Computed values

| formula | symmetry | functional | result |
|---|---|---|---|
| Ba₂Zn₄InGe₃ | P4̄m2, tetragonal | DFT (r2SCAN) | avg. Im ε_inter for λ from 800 to 2500 nm 20 |
| Pd8PTe2 | C2/m | DFT (r2SCAN) | main component V_zz of the EFG tensor at P 4.37 ×10²¹ V/m²; EFG asymmetry parameter η at the P site 0.24; main component V_zz of the EFG tensor at Te -2.54 ×10²¹ V/m²; EFG asymmetry parameter η at the Te site 0.72 |
| Ca2Zr7O16 | R-3 | GW (G₀W₀@r²SCAN) | calculated band-gap energy 6.01 eV |
| YbCN₃H₃ | P6₃/m, hexagonal | DFT (r2SCAN) | (ρλ)_max (worst transport axis) 178 ×10⁻¹⁶ Ω m² |